Pd2AuSn4 [C2/m, No. 12], (1 1 0) slab, film thickness 11.2 Å | DFT-r2SCAN | DOS within ~0.2 eV of E_F 0.387 states/eV per atom
Rh7Ni2 [P-31m, No. 162], (0001) slab, film thickness 12.8 Å | DFT-HSE06 | calculated band gap 0.0 eV